1. a-InGaZnO<sub>4</sub> at a low density of 5.53 g/cm³, O atom (bonded to 1 In, 1 Ga and 1 Zn at 1.84 to 2.17 Å), pristine, quenched model 2: LAK on r2SCAN geometries (remark: such values missed their lab check; a learned potential made the glass) quadrupole coupling C_Q of ¹⁷O 5.39 MHz